{"formula": "reduced-density amorphous InGaZnO4 (ρ = 4.75 g cm⁻³)", "case": "Ga atom (bonded to 4 O; 3.48 Å from the defect) at interstitial H (charge -1; as a hydroxyl; nearest metals Ga at 2.3 Å, In at 2.6 Å, Zn at 3.0 Å, Ga at 3.1 Å and In at 3.1 Å)", "xc": "HSE06 on r2SCAN geometries", "remark": "such values missed their lab check; a learned potential made the glass; metals trap two of the electrons, and in HSE06 such forms are almost never as stable as charge +1", "⁷¹Ga quadrupole coupling constant (C_Q) [MHz]": -4.2}